Compound, Symmetry, Case, Functional, Remark, Lowest plasmon excitation energy (polarization-averaged or polarized along the best-conducting direction) [eV]
PbZr2C, P63/mmc, -, "r²SCAN, for the best-conducting or the mean polarisation", -, 15.76
AgMgY, P-62m, -, "r²SCAN, for the best-conducting or the mean polarisation", -, 11.48
GaCaLi, Pnma, -, "r²SCAN, for the best-conducting or the mean polarisation", above a zero of ε1 at 0.48 eV that is too damped to count, 11.66
Fe2P-type Pd2Ge, -, -, "r²SCAN, for the best-conducting or the mean polarisation", -, 15.94
ZnSc3C, Pm-3m, -, "r²SCAN, for the best-conducting or the mean polarisation", -, 13.77
MgP, Fm-3m, "wavelength: 532, thickness: 10", "PBEsol, for the best-conducting or the mean polarisation", -, 2.63
Bi2Tl2Pt, P4bm, -, "r²SCAN+rVV10, for the best-conducting or the mean polarisation", -, 11.23
AuCu3-type Tl3Y, Pm-3m, -, "r²SCAN, for the best-conducting or the mean polarisation", -, 11.06
NiTe2, Pa-3, "wavelength: 250, thickness: 10", "PBEsol, for the best-conducting or the mean polarisation", above a zero of ε1 at 1.45 eV that is too damped to count, 19.59
Pd2ScLu, Fm-3m, "wavelength: 633, thickness: 10", "PBEsol, for the best-conducting or the mean polarisation", -, 11.41
Pd2Te, Fm-3m, -, "r²SCAN, for the best-conducting or the mean polarisation", -, 15.32
TlAu2Y2, P4/mbm, -, "r²SCAN, for the best-conducting or the mean polarisation", -, 11.60
Hf2Re, I4/mmm, "wavelength: 800, thickness: 10", "PBEsol, for the best-conducting or the mean polarisation", -, 21.12
PbTlTe2Cl2, P-1, -, "r²SCAN+rVV10, for the best-conducting or the mean polarisation", above a zero of ε1 at 2.60 eV that is too damped to count, 9.54
Co2KP2, I4/mmm, "wavelength: 633, thickness: 10", "r²SCAN, for the best-conducting or the mean polarisation", -, 14.94
Pd3Na8As, R-3m, -, "r²SCAN, for the best-conducting or the mean polarisation", -, 7.88